Simulation summary

When NaCdF3 (Pm-3m, #221) is calculated with MS-B86bl, the E_form is -2.13 eV per atom.

We ran rVV10 on C12H10Cl2ZnN2O4 (P-1, #2) and found that its K_0 is 22 GPa.